DFT results

Calculations on RhPtCu₆ (P4/mmm) with r2SCAN meta-GGA yield an energy of formation of -0.06 eV per atom.
With r2SCAN meta-GGA, we obtain for Ca₂LaGe₄ (Immm) a unscreened plasma energy of free electrons of 3.58 eV, a least unscreened plasma energy over polarisations of 2.88 eV, a lowest plasmon of 13.67 eV, a sunlight absorbed by an opaque piece of 52 %, a daylight through a 10 nm film of 36 % and a width of hyperbolic range of 0.00 eV.